{"compound": "Ru4Ir3B3", "space_group": "P63mc", "method": "r2SCAN", "net magnetic moment μ [μB/atom]": 0.00}
{"compound": "K5As4", "space_group": "C2/m", "method": "r2SCAN+rVV10", "net magnetic moment μ [μB/atom]": 0.00}
{"compound": "ThCH", "space_group": "C2/m", "method": "r2SCAN", "net magnetic moment μ [μB/atom]": 0.00}
{"compound": "HSF", "space_group": "P-4", "method": "r2SCAN+D4", "net magnetic moment μ [μB/atom]": 0.00}
{"compound": "Na2CaTa2O7", "space_group": "I4/mmm", "method": "r2SCAN+rVV10", "net magnetic moment μ [μB/atom]": 0.00}
{"compound": "Ca2LaBiO6", "space_group": "Pc", "method": "PBE", "net magnetic moment μ [μB/atom]": 0.00}
{"compound": "MnFeCrO4", "space_group": "Imma", "method": "r2SCAN+U", "net magnetic moment μ [μB/atom]": 0.43, "measured": "MnFeCrO4 (spinel, Fd-3m): saturation moment per atom = 0.0357 μB (4 K)"}
{"compound": "PdSe2Br6", "space_group": "P-1", "method": "HSEsol", "net magnetic moment μ [μB/atom]": 0.00}